formula, case, functional, remark, result
amorphous HfO₂ film surface with an areal OH density of 6.7/nm², "reaction O-H* + Hf(MeCp)2Me(OMe) → O-Hf(MeCp)2(OMe)* + CH4 (Hf(MeCp)2Me(OMe) = methoxo(methyl)bis(methylcyclopentadienyl)hafnium) at a full inhibitor layer of bis(dimethylamino)dimethylsilane (bound by SiMe2(NMe2)2 + H* → SiC4H12N* + C2H7N; 1.7 per nm²), surface cell area 1.19 nm²", ωB97M-V//r2SCAN+rVV10, "not checked against measurements; a surface atom is drawn up, over an unknown barrier; one patch of a glass that a learned potential made", "ΔE, separated reactants → adsorbed products -1.05 eV"
HCOOH* → COOH* + H* on Mo(110) already carrying 2.7 × 10¹⁴ CH₂CHCH₂/cm², supercell area of 1.12 nm², r2SCAN+rVV10//rev-vdW-DF2, not checked against measurements, energy of reaction with all species adsorbed separately -0.87 eV
CH₃C(O)CH₂O(a) → CH₃C(CH₂)O(a) + O(a) on the Cu(111) facet, -, rev-vdW-DF2, not checked against measurements, energy of reaction with all species adsorbed separately 0.24 eV
reaction Al(CH3CH(CH2)CH3)* + H* → Al* + CH3CH(CH3)CH3* on Al-terminated RuAl(100), -, RPBE//rev-vdW-DF2, this method puts whole depositions too far uphill, energy of reaction with all species adsorbed separately -0.58 eV
dissociation of adsorbed CH₃NC(CH₃)NCH into adsorbed CH₃NC(CH₃)NC and H on the Al/Rh-terminated RhAl(110) surface, -, optB88-vdW//rev-vdW-DF2, not checked against measurements, energy of reaction with all species adsorbed separately -0.02 eV
the reaction MoO(NH)Cl* → MoO(HCl)N* on Mo/N-terminated β-Mo2N(001), -, r2SCAN+rVV10//rev-vdW-DF2, this method puts whole depositions too far uphill, energy of reaction with all species adsorbed separately 2.17 eV
dissociation of adsorbed CH₃C into adsorbed CH₂C and H on the Co/Si-terminated CoSi(100) surface, -, rev-vdW-DF2, not checked against measurements, energy of reaction with all species adsorbed separately 0.36 eV
step with initial state cyclo[CCCHCHCCHCHCH]* and final state CCHCHCHCCHCHC* on Rh (111), -, rev-vdW-DF2, not checked against measurements, energy of reaction with all species adsorbed separately -0.56 eV
"AlN(0001), with NH2 on three in four of the top Al atoms and NH3 on the rest", "reaction N-H* + Hf(NMe2)4 → N-Hf(NMe2)3* + HNMe2 (Hf(NMe2)4 = tetrakis(dimethylamido)hafnium), 1.00 nm² cell", optB88-vdW//r2SCAN+rVV10, not checked against measurements; includes a surface proton's move; the gaseous product is hardly bound there; the polar slab has an unscreened field, "ΔE, separated reactants → adsorbed products -0.25 eV"
NH* + O* → OH* + N* on an Si-terminated NiSi₂(111) slab, -, rev-vdW-DF2, not checked against measurements, energy of reaction with all species adsorbed separately -0.07 eV
"amorphous SiO2 of ordinary density, built by bond switching", "reaction Si-O + H2O → Si-OH + H-O of one molecule with one Si-O bond, at one 1.6 Å bond picked as typical, with the attacked Si bonded to 4 O, and the leaving O to 2 Si at an angle of 156° to the bond", r2SCAN on r2SCAN+rVV10 geometries, the same calculation in r2SCAN+rVV10 missed its lab check on reaction energies; the glass is a bond-switching model, ΔEr with respect to the isolated gas molecule and the empty glass host (exothermic if < 0) 0.56 eV
clean Ge(001)-2×1, "reaction Sn (adatom) + Ge (top layer) → Sn (top layer) + Ge (adatom) (an adatom's exchange into the top layer), 2.56 nm² cell", HSE06-D3(BJ)//r2SCAN+rVV10, not checked against measurements, energy change of the reaction 0.22 eV; reaction energy for forming the product at the most favourable site found 0.11 eV
hydrogen-terminated silicon (110) surface with one H atom on each topmost Si, "reaction Si-H* + SiH3Cl → Si-SiH2Cl* + H2, surface cell area 1.25 nm²", optB88-vdW//r2SCAN+rVV10, not checked against measurements, "ΔE, separated reactants → adsorbed products -0.27 eV; ΔEr for non-interacting reactants going to non-interacting products -0.21 eV; desorption energy of the gaseous by-product 0.06 eV"
SiHF₂(ads) → SiF₂(ads) + H(ads) on Ni-terminated δ-Ni₂Si(100) (axes b < a < c), -, rev-vdW-DF2, not checked against measurements, energy of reaction with all species adsorbed separately 0.31 eV
the reaction Al(C2H5)3* + TiCpCl3* → Al(C2H5)3Cl* + TiCpCl2* on Al-terminated γ-TiAl(110), -, RPBE//rev-vdW-DF2, this method puts whole depositions too far uphill; may include the slab's own magnetism, energy of reaction with all species adsorbed separately -0.70 eV
CH₂NH₂* → CH₂* + NH₂* on Ru/Si-terminated RuSi(110) with the CsCl structure, -, r2SCAN+rVV10//rev-vdW-DF2, not checked against measurements, energy of reaction with all species adsorbed separately 0.23 eV